formula & symmetry & case & functional & calculated band gap [eV] \\
\hline
In2SnTe4 & R-3m, No. 166 & - & N12-SX & 0.00 \\
Si2Ta2VZr & Cm, No. 8 & - & r²SCAN+SOC & 0.00 \\
GaN2STi4 & P-6m2, No. 187 & - & PBEsol & 0.00 \\
Br2F2PdRb2 & Pmm2, No. 25 & - & RS-DDH & 4.40 \\
IrKTe2 & P-3m1, No. 164 & - & TM & 0.93 \\
HIrS2 & P3m1, No. 156 & - & GW (G₀W₀@r²SCAN) & 2.49 \\
BIr & P63/mmc, No. 194 & - & HSE12s & 0.00 \\
Hg4SSe3 & R3m, No. 160 & on the lattice of Cd4SSe3 & HSE06 & 0.00 \\
SnY & P21/m, No. 11 & - & rev-vdW-DF2 & 0.00 \\
HfTi & P4/mmm, No. 123 & - & r²SCAN-L & 0.00 \\
YTaAs & I4/mmm & - & MS-B86bl & 0.00 \\
AlInSc2 & P4/mmm, No. 123 & - & LAK & 0.00 \\